{"formula": "LiSc2O3", "sg": "I41/amd", "case": "wavelength: 633, thickness: 10", "xc": "DFT (PBEsol)", "lowest plasma energy E_p over electric-field directions [eV]": 3.16, "principal plasma energy ratio ħω_p,mid/ħω_p,max": 1, "spectral width of the transparent region above the lowest plasmon frequency [eV]": 2.55, "reflectance at 633 nm [%]": 60, "plasmonic figure of merit −ε′/ε″ at 633 nm": 1.82, "lightness L*": 65}
{"formula": "Cl4Lu3S2Sc", "sg": "P3m1, no. 156", "xc": "r2SCAN+rVV10", "lowest plasma energy E_p over electric-field directions [eV]": 0.28, "flat-surface solar absorptance [%]": 46, "plasmonic figure of merit −ε′/ε″ at 633 nm": 0.00, "reflectance at 633 nm [%]": 48}
{"formula": "PtSnZn", "sg": "F-43m, no. 216", "case": "wavelength: 633, thickness: 10", "xc": "DFT (r2SCAN)", "lowest plasma energy E_p over electric-field directions [eV]": 8.10, "reflectance at 633 nm [%]": 85, "plasmonic figure of merit −ε′/ε″ at 633 nm": 3.08, "lightness L*": 88, "CIELAB red–green component": -1, "b* (yellowness/blueness)": 39}
{"formula": "Ca2Pd", "sg": "I4/mmm, no. 139", "case": "wavelength: 633, thickness: 10", "xc": "DFT (PBEsol)", "lowest plasma energy E_p over electric-field directions [eV]": 3.78, "spectral width of the transparent region above the lowest plasmon frequency [eV]": 0.00, "reflectance at 633 nm [%]": 69, "plasmonic figure of merit −ε′/ε″ at 633 nm": 1.34, "lightness L*": 83, "CIELAB red–green component": -1}